| compound | symmetry | functional | bulk modulus [GPa] |
|---|---|---|---|
| MoPtNi | Imm2 | LDA | 308 |